We ran PBE+rVV10L on face-centered cubic copper and found that its N(E) within ~0.4 eV of E_F is 0.303 states/eV per atom. We ran DFT-LDA on phosphorus at the silicon position (next to 4 C) in trigonal C2 Ge1 Si2 Sn1 (space group P3m1, no. 156) (substitution level 1/8) (remark: doubtful) and found that its N(E) within ~0.4 eV of E_F is 0.155 states/eV per atom. When sodium at the hafnium position in hexagonal Hf2 N4 Nb1 Ta1 (space group P-6m2, no. 187) (substitution level 1/8) is calculated with SCAN, the N(E) within ~0.4 eV of E_F is 0.278 states/eV per atom. When the NiAs-type molybdenum mononitride(10-10) surface (space group P6_3/mmc, no. 194) (7.5 Å slab) is calculated with DFT (PBE), the N(E) within ~0.4 eV of E_F is 0.832 states/eV per atom. We ran DFT (PBEsol) on tin at the indium position in trigonal Al3 As1 In1 N3 (space group P3m1, no. 156) (ε_biaxial = +3%, strain plane (0001) in the ordered-cell basis, doping level 1/4) and found that its N(E) within ~0.4 eV of E_F is 0.138 states/eV per atom. We ran vdW-DF-cx on tetragonal As3 Hf2 Si1 (space group P-4m2, no. 115) and found that its N(E) within ~0.4 eV of E_F is 0.295 states/eV per atom. When monoclinic Al1 Ga2 Zn1 (space group Cm, no. 8) is calculated with DFT (PBE), the N(E) within ~0.4 eV of E_F is 0.259 states/eV per atom and the enthalpy of mixing ΔH_mix from the Aem2 end members GaAl and GaZn is 0.358 meV per atom. When a neutral vacant antimony site in rhombohedral GST124 (space group R-3m, no. 166) (simulation box of 28 atoms) is calculated with DFT (PBEsol), the N(E) within ~0.4 eV of E_F is 0.488 states/eV per atom. We ran r2SCAN meta-GGA on HfZr2N3 (space group I4/mmm) and found that its N(E) within ~0.4 eV of E_F is 0.307 states/eV per atom. We ran DFT (PBE) on nickel at the copper position (next to 4 Al and 4 Cu) in D03 Cu3Al (space group Fm-3m, no. 225) (substitution level 1/24) (remark: doubtful: the k-mesh, or the interpolation on it, may be too coarse) and found that its N(E) within ~0.4 eV of E_F is 0.274 states/eV per atom. When a neutral sulfur antisite on the selenium site in tetragonal Cd2 S1 Se1 (space group P4/mmm, no. 123) (simulation box of 32 atoms) is calculated with DFT (PBE) (remark: doubtful), the N(E) within ~0.4 eV of E_F is 0.091 states/eV per atom. We ran r2SCAN meta-GGA on B substituting for C (next to 2 Mo and 4 W) in WMoC2 (space group Pmm2) (1 in 16) and found that its N(E) within ~0.4 eV of E_F is 0.221 states/eV per atom. When monoclinic Fe3 Ni4 Pd3 Pt2 (space group P2/m, no. 10) is calculated with DFT (PBEsol), the N(E) within ~0.4 eV of E_F is 0.912 states/eV per atom, the near-E_F spin polarization is -52.65 % and the largest single-site spin moment (m_max) is 3.097 Bohr magnetons. When A15 Ta3Sn is calculated with revTPSS (remark: doubtful), the N(E) within ~0.4 eV of E_F is 0.897 states/eV per atom. When lead at the platinum position in L12 PtCu3 (Pb doping level: 12.5%) is calculated with DFT-LDA, the N(E) within ~0.4 eV of E_F is 0.294 states/eV per atom. When oxygen at the nitrogen position in trigonal C1 N1 Nb1 Ta1 (space group P3m1, no. 156) (25% O doping, -0.5% biaxial strain in the (0001) plane) is calculated with r2SCAN meta-GGA, the N(E) within ~0.4 eV of E_F is 0.357 states/eV per atom. When bismuth at the tellurium position (next to 3 Nb) in trigonal Nb1 S2 Te2 W1 (space group P3m1, no. 156) (Bi doping level: 12.5%) is calculated with PBE+D3(BJ), the N(E) within ~0.4 eV of E_F is 0.396 states/eV per atom. We ran MS2 on a neutral vacant silicon site (site 2 of 2) in trigonal C3 Nb1 Si2 (space group P3m1, no. 156) (simulation box of 24 atoms) and found that its N(E) within ~0.4 eV of E_F is 0.259 states/eV per atom. When a neutral S vacancy (site 2 of 3) in Zr2S3Se (space group P3m1) (24-atom cell) is calculated with GFN1-xTB (tight binding) (remark: doubtful: it relaxed to a cell whose proportions differ from the given one's by over 8%), the N(E) within ~0.4 eV of E_F is 0.619 states/eV per atom. We ran r2SCAN meta-GGA on a neutral vacant iridium site in tetragonal Co2 Ir1 Ta1 (space group P4/mmm, no. 123) (simulation box of 32 atoms) and found that its N(E) within ~0.4 eV of E_F is 0.736 states/eV per atom. When a neutral sulfur antisite on the molybdenum site in hexagonal Mo1 S4 Zr1 (space group P-6m2, no. 187) (simulation box of 24 atoms) is calculated with optB88-vdW (remark: doubtful: the average over energy may be far from the value at the Fermi level itself, and can even change the other way), the N(E) within ~0.4 eV of E_F is 0.360 states/eV per atom. When a neutral Se vacancy (site 4 of 5) in Pt3TeSe5 (space group Cm) (27-atom cell) is calculated with optB88-vdW, the N(E) within ~0.4 eV of E_F is 0.359 states/eV per atom. When hexagonal Cs1 F4 V1 (space group P-62m, no. 189) is calculated with DFT (PBEsol), the N(E) within ~0.4 eV of E_F is 0.476 states/eV per atom, the near-E_F spin polarization is 100 % and the largest single-site spin moment (m_max) is 1.451 Bohr magnetons. We ran DFT (PBEsol) on a neutral vacant ruthenium site in rhombohedral ruthenium aluminide (space group R-3m, no. 166) (-1.5% biaxial strain in the (111) plane, 32-atom supercell) and found that its N(E) within ~0.4 eV of E_F is 0.705 states/eV per atom.